First-principles data

Q: What does DFT-r2SCAN give for LaRuSi (space group P4/nmm)?
A: The density is 6.86 g/cm³, the energy above competing phases is -32 meV/atom, the cohesive energy is 5.81 eV/atom and the states at Fermi level is 0.73 per eV per atom.

Q: What does HSE06 + spin-orbit coupling give for the interface of Ge with Si0.59375Ge0.28125Sn0.125 (substrate: Si0.03125Ge0.96875(110))?
A: The electron barrier from the first layer into the second is -0.187 eV, the hole barrier from the first layer into the second is 0.302 eV, the calculated first layer's gap is 0.710 eV and the calculated second layer's gap is 0.825 eV.

Q: What does r2SCAN+rVV10 give for a TbMg (111)/cubic HfO2 (111) stack, fit 2?
A: The shortest distance across is 2.18 Å and the interface dipole is -0.467 eV.

Task: estimate the r2SCAN+rVV10 with HSE06 band edges result for Ba2NF (0001)/Ta3N5 (001).
Answer: valence offset (film less substrate) 1.17 eV and conduction offset (film less substrate) 0.773 eV

Task: estimate the HSE06 + spin-orbit coupling result for the interface of Ga0.4375In0.5625As with In0.75Al0.25As0.9375P0.0625 (substrate: In0.625Al0.375As(001)).
Answer: electron barrier from the first layer into the second 0.240 eV, hole barrier from the first layer into the second 0.144 eV, calculated first layer's gap 0.540 eV and calculated second layer's gap 0.924 eV

Task: estimate the r2SCAN+rVV10 result for a LaMg3 (111)/TiC (100) stack.
Answer: work of separation 1.98 J/m², shortest distance across 2.07 Å and contact potential -1.26 eV

Q: What does r2SCAN+rVV10 give for I41/amd ScPO4(110) on P21/c ZrO2(110)?
A: The work of separation is 1.09 J/m², the shortest distance across is 1.88 Å and the interface dipole is 1.52 eV.

Q: What does r2SCAN+rVV10 give for a tetragonal YSi2 (001)/ZnTe (100) stack (remark: this method failed a lab check: work of separation)?
A: The work of separation is 0.647 J/m².